DFT results

Calculations on a Zn atom (bonded to 4 O; 3.89 Å from the defect) at an O vacancy holding one H (charge +1; as H on metal; the missing O was bonded to 1 In, 1 Ga and 1 Zn; nearest metals Ga at 1.7 Å, Zn at 2.1 Å, In at 2.3 Å, Zn at 2.8 Å and Zn at 3.0 Å) in amorphous InGaZnO4 with r²SCAN (remark: not checked against measurements; a learned potential made the glass; without the cell's charged background, about 0.2 eV higher per unit of positive charge; with the core hole its sign may differ) yield a Zn 1s binding energy shift in the initial-state approximation, relative to the Zn mean in the pristine film of -0.17 eV and an initial-state Zn 1s core-level binding energy shift relative to the same atom in the defect-free structure of 0.04 eV.